When Ni2 Pt2 Rh1 [C2/m, monoclinic] is calculated with r2SCAN meta-GGA, the volume per atom is 13 A^3/atom.